With HSE, we obtain for LaBi6RuO8(NO3)8 [Cm] a computed direct band gap of 2.53 eV.